- ZrP₂O₆ in R3̄: DFT-r2SCAN crystal density 3.00 g/cm³, ΔE vs. competing phases 23 meV/atom
- LiSr(CO3)F in P-6: DFT-r2SCAN crystal density 3.51 g/cm³, ΔE vs. competing phases 53 meV/atom, cohesive energy E_c 5.53 eV atom⁻¹
- NiSc₂N₂ in I4/mmm: DFT-r2SCAN crystal density 5.01 g/cm³, cohesive energy E_c 6.07 eV atom⁻¹, N(E_F) 0.152 per eV per atom
- ThTe in P6̄m2: DFT-r2SCAN crystal density 9.35 g/cm³, cohesive energy E_c 5.34 eV atom⁻¹, N(E_F) 0.306 per eV per atom; vs observed: ThTe (CsCl type, Pm-3m): density = 10.63 g/cm³ (X-ray density)
- LiAuSn in P6₃/mmc: DFT-r2SCAN crystal density 9.23 g/cm³, ΔE vs. competing phases -1 meV/atom, cohesive energy E_c 3.18 eV atom⁻¹, N(E_F) 0.26 per eV per atom
- MgAuSb in P6₃mc: DFT-PBE crystal density 8.12 g/cm³, ΔE vs. competing phases 93 meV/atom, cohesive energy E_c 2.75 eV atom⁻¹, N(E_F) 0.24 per eV per atom
- HoIrGe2 in Immm: DFT-r2SCAN crystal density 11.13 g/cm³, ΔE vs. competing phases -25 meV/atom, N(E_F) 0.30 per eV per atom
- HfPdSi in Pnma: DFT-r2SCAN crystal density 10.81 g/cm³, ΔE vs. competing phases -82 meV/atom, cohesive energy E_c 6.02 eV atom⁻¹, N(E_F) 0.06 per eV per atom
- Ra₂PbF₆ in Fmm2: DFT-r2SCAN crystal density 6.95 g/cm³, ΔE vs. competing phases 14 meV/atom, cohesive energy E_c 4.78 eV atom⁻¹
- Pb₄SBr₆ in Imm2: r2SCAN+rVV10 crystal density 6.64 g/cm³, cohesive energy E_c 3.18 eV atom⁻¹
- MgS₂ in Pnma: DFT-r2SCAN crystal density 2.46 g/cm³, ΔE vs. competing phases 85 meV/atom, cohesive energy E_c 3.57 eV atom⁻¹
- PbTeI₆ in P312: rev-vdW-DF2 crystal density 5.28 g/cm³, ΔE vs. competing phases 15 meV/atom